Calculated properties

When AgBC4P3N [R3m] is calculated with PET-MAD-S 1.6 (machine-learned potential) (remark: doubtful: the cell and its end members may not have kept one structure), the alloy formation enthalpy from the P-43m parent compounds AgBC4N4 and AgBC4P4 is -29.25 meV/atom.

We ran PET-MAD-S 1.6 (machine-learned potential) on orthorhombic AgBC4P2N2 [Cmm2] (remark: doubtful: the cell and its end members may not have kept one structure) and found that its alloy formation enthalpy from the P-43m parent compounds AgBC4N4 and AgBC4P4 is -35.17 meV/atom.